First-principles data

r2SCAN run on NiSiZr (No. 44), (100) surface, slab thickness = 7.8 Å finished: average nearest-neighbor distance = 2.419 Å, geometric slab thickness excluding atomic radii = 6.039 Å, min. internuclear distance = 2.251 Å
r2SCAN run on Ni4Sb2Y (No. 136), (100) surface, slab thickness = 7.4 Å finished: average nearest-neighbor distance = 2.426 Å, geometric slab thickness excluding atomic radii = 7.542 Å, min. internuclear distance = 2.326 Å
PBEsol run on Mn5Nb4Zr (No. 123), (110) surface, slab thickness = 6.5 Å finished: average nearest-neighbor distance = 2.566 Å, geometric slab thickness excluding atomic radii = 4.761 Å, min. internuclear distance = 2.488 Å
PBEsol run on Au3CuIn, (100) surface slab, slab thickness of about 8 Å, indexed in the ordered cell, In atoms nearest the surface replaced with Sn finished: average nearest-neighbor distance = 2.647 Å, vertical distance between the top and bottom atoms = 6.400 Å, nearest-neighbour separation between a substitutional atom and the host film = 2.835 Å
HSE06 run on Lu2Ge2O7 (C2/m), (110) surface, 16.1 Å film finished: average nearest-neighbor distance = 1.822 Å, geometric slab thickness excluding atomic radii = 15.22 Å, min. internuclear distance = 1.726 Å
HSE06 run on Br2Cl4Rb2Zr (No. 12), (010) surface, slab thickness = 14.5 Å finished: average nearest-neighbor distance = 2.726 Å, geometric slab thickness excluding atomic radii = 14.44 Å, min. internuclear distance = 2.428 Å
PBEsol run on calcium chloride, (101) surface slab, thickness ~14 Å, F replacing the outermost Cl atoms finished: average nearest-neighbor distance = 2.520 Å, vertical distance between the top and bottom atoms = 11.04 Å, nearest-neighbour separation between a substitutional atom and the host film = 2.201 Å
PBEsol run on Ag2MgSe4Te (No. 74), (110) surface, slab thickness = 5.6 Å finished: average nearest-neighbor distance = 2.587 Å, geometric slab thickness excluding atomic radii = 3.997 Å, min. internuclear distance = 2.529 Å
HSE06 run on ordered Ga0.5Al0.5N (No. 33), (010) surface, slab thickness = 9.4 Å finished: average nearest-neighbor distance = 1.854 Å, geometric slab thickness excluding atomic radii = 7.908 Å, min. internuclear distance = 1.778 Å
HSE06 run on Mg2ZnS2Se (Cmc21), (110) surface, 12.0 Å film finished: average nearest-neighbor distance = 2.372 Å, geometric slab thickness excluding atomic radii = 10.47 Å, min. internuclear distance = 2.255 Å
r2SCAN run on Ti5WCo4 (P4/mmm), (110) surface, 4.3 Å film finished: average nearest-neighbor distance = 2.376 Å, geometric slab thickness excluding atomic radii = 2.411 Å, min. internuclear distance = 2.345 Å
PBEsol run on CoGeNiSi (No. 25), (110) surface, slab thickness = 8.9 Å finished: average nearest-neighbor distance = 2.316 Å, geometric slab thickness excluding atomic radii = 7.090 Å, min. internuclear distance = 2.267 Å